Calculated properties

TiPd2 in #139, substitutional Ga impurity at the Pd site, 1 in 18 by rMS-RPBEl (remark: doubtful: it includes the strain energy of another functional's geometry) → substitution energy -0.85 eV
Al4As3Sb in I212121, neutral Al vacancy (next to 2 As and 2 Sb), 32-atom cell by r²SCAN → average outward breathing displacement of the defect's nearest neighbours -0.198 Å, maximum displacement of a host atom from its unrelaxed position 0.465 Å